A surface Sr atom (bonded to 8 O; 0.2 Å below the surface's top heavy atom; one of 8 alike) of bare tetragonal SrTiO3(001), SrO-ended was studied in r2SCAN+rVV10 (remark: the real surface's full reconstruction is left out), where its shortest Sr–O bond equals 2.56 Å and its length of the longest strontium–oxygen bond equals 2.76 Å.